Computed values

RhPd2Pt6 (C2/m) by r²SCAN => elastic constant C11 364 GPa, elastic constant C12 186 GPa, elastic constant C13 168 GPa, elastic constant C22 357 GPa, elastic constant C23 171 GPa, elastic constant C33 364 GPa
CeZnAsO (P4/nmm, tetragonal) by HSE06 => calculated direct gap E_g^dir 1.25 eV
Zn2B2O5 (P-1, triclinic) by r²SCAN => K/G 3.04, longitudinal elastic wave velocity (v_l) 6.63 km/s, speed of sound (transverse waves) 3.17 km/s, Debye velocity 3.56 km/s, Θ_D 499 K, minimum phonon thermal conductivity 1.6 W m⁻¹ K⁻¹
PbAl2I2Br6 (C2/m, monoclinic) by r2SCAN+rVV10 => energy offset between the first and second valence bands 0.00 eV